First-principles data

At the r²SCAN level, interfacial Th at coincident Ir(111)/TiN(001) (one impurity atom per 1.02 nm², near-coincidence match of 16:11 surface cells, in-plane rotation 4.3°, misfit accommodated by straining TiN 3.6% and 0.3%) (remark: this method missed its lab check; an idealized interface, with no sites tried inside the TiN) shows a free-surface minus interface segregation energy per solute atom (Rice-Wang, negative = embrittling), with the solute on the TiN fracture surface of 3.03 eV and a solute-induced change in the work of separation per unit area, with the solute left on the TiN fracture surface of 0.47 J/m^2.
According to ωB97M-V//ωB97X-D3(BJ), the gas-phase dissociative ionization e⁻ + InMe3(PH3) → InMe3⁺ + PH3 + 2 e⁻ (remark: not checked against measurements) has a minimum energy thermochemically required for the reaction at 0 K of 8.34 eV.
According to r²SCAN, Hf3Ni2Si3 (Cmcm) (r2SCAN structure, axes a < b < c) has a ρ₀λ product along a (constant mean free path approximation) of 27.0 ×10⁻¹⁶ Ω m², a b-axis ρ₀λ figure of merit in the constant-mean-free-path approximation of 15.8 ×10⁻¹⁶ Ω m², a ρλ along the c axis at constant λ of 15.9 ×10⁻¹⁶ Ω m² and a resistivity-mean free path product ρλ in the constant-λ approximation (from the orientationally averaged conductivity) of 18.4 ×10⁻¹⁶ Ω m².
According to r²SCAN, an O atom (bonded to 1 In and 2 Zn at 1.89 to 2.09 Å) in amorphous InGaZnO$_{4}$ quenched at 270 K/ps (defect-free, melt-quenched sample 2) (remark: such values missed their lab check; a learned potential made the glass) has a ¹⁷O quadrupole coupling constant (C_Q) of 1.73 MHz and a quadrupolar asymmetry parameter η$_{Q}$ of 0.39.
At the HSE06 on r²SCAN geometries level, an O atom (bonded to 2 In and 1 Zn; 3.69 Å from the defect) at interstitial H (charge +1; as a hydroxyl; nearest metals Zn at 2.4 Å, Zn at 2.4 Å, In at 2.7 Å, In at 3.4 Å and Ga at 3.5 Å) in amorphous phase of In-Ga-Zn-O with 2:2:1 cation stoichiometry (remark: such values missed their lab check; a learned potential made the glass) shows a ¹⁷O quadrupole coupling constant (C_Q) of 6.49 MHz.
According to transition-state theory on r²SCAN+rVV10, the reaction Si-O + HF → Si-F + H-O of one molecule with one Si-O bond in amorphous Si$_{40}$O$_{70}$ cell representing SiOₓ at x = 1.75 (site selected as typical, Si–O distance 1.62 Å, first shell of 4 O for the attacked Si and 2 Si for the leaving O, Si–O–Si = 135°) (remark: not checked against measurements; the glass is a bond-switching model; may be several orders of magnitude too high; the attacked bond doesn't fully break; a higher saddle may lie on the way; no tunnelling or back reaction) has a log10 of the rate constant in s⁻¹ from the pre-reaction complex at 25 °C of -12.7 and a log10(r/s⁻¹) for the per-bond rate r at 25 °C and an equilibrium gas pressure of 1 bar of -12.8.
At the r²SCAN level, α-Ti (remark: not checked against measurements; the lattice has imaginary phonons at 295 K in one or more functionals) shows a Ti-s fraction of the projected DOS at the Fermi energy of 3 %, a PDOS_Ti-p(E$_{F}$)/ΣPDOS(E$_{F}$) of 7 % and a Ti d contribution to the projected density of states at the Fermi level of 90 %.
At the ωB97M-V//ωB97X-D3(BJ) level, gaseous CoCp2 (name: bis(cyclopentadienyl)cobalt) (remark: not checked against measurements; a ground state's spin is unsure) shows a vertical electron affinity of 0.27 eV and an adiabatic EA of 0.84 eV.